| crystal | symmetry | functional | volume per atom [Å3/atom] |
|---|---|---|---|
| Cu$_3$Te$_2$S | No. 38 | DFT (PBEsol) | 20.8 |
| Zn2CoMoO6 | No. 146 | r2SCAN+U | 10.7 |